DFT results

## In3AlP2As2 (C2, monoclinic), Cu_i^{×}, 32-atom supercell, referenced to the pure elements
PBEsol results
remark: doubtful
defect formation energy: 1.48 eV

## IrRhCoCu (P3m1, trigonal), Mn_Co, site fraction 1/9
PBEsol results
lattice constant a: 2.646 Å
lattice constant c: 8.349 Å
mean distance from the doped site to its 12 nearest neighbours: 2.593 Å
change in volume per atom: -0.032 %

## Au5Sn4 (001) surface (I4/m, tetragonal), slab thickness = 8.1 Å
OFR2 results
remark: doubtful
density of states within about 0.2 eV of the Fermi level: 0.410 states/eV per atom

## CuHg2GaSe4 (Fmm2, orthorhombic)
HSE06 results
calculated band gap: 0.49 eV